{"compound": "AbC BaC-stacked ZrSSe on SnS2, with ZrSSe ordered Se-Zr-S from the bottom", "system": "stacking sequence read from the bottom up, capital letters denote anions, lattice-matched by strain", "method": "r2SCAN+rVV10", "remark": "not checked against measurements", "energy relative to AbC AcB stacking [meV per unit cell]": -9.55, "interlayer spacing between the facing atomic planes [Å]": 3.077, "electrostatic potential step (vacuum above minus below) [mV]": -3.0, "interlayer shear mode of rigid layers [cm-1]": 18.2, "interlayer breathing mode of rigid layers [cm-1]": 33.5, "electron transfer from the lower layer to the upper [×10¹² cm⁻²]": 0.39}